Calculated properties

Na3Ce2MnS6 (space group C2/m) was studied in DFT-r2SCAN, where its plasma frequency equals 0.17 eV, its root-mean-square Fermi velocity equals 0.15 ×10⁵ m/s, its ρ·λ equals 251 ×10⁻¹⁶ Ω m², its smallest principal plasma frequency equals 0.05 eV, its maximum plasma frequency equals 0.21 eV and its best-axis ρλ equals 170 ×10⁻¹⁶ Ω m².